{"compound": "trigonal PtAgB", "space_group": "P-3m1, No. 164", "system": "under uniaxial strain of -1% in the [11-20] direction", "method": "PBEsol", "longitudinal stress in uniaxial tension (+) or compression (−) [GPa]": -0.333}
{"compound": "tetragonal Au2Cr", "space_group": "I4/mmm, No. 139", "system": "under uniaxial strain of -1.2% in the [001] direction", "method": "PBEsol", "longitudinal stress in uniaxial tension (+) or compression (−) [GPa]": -2.002}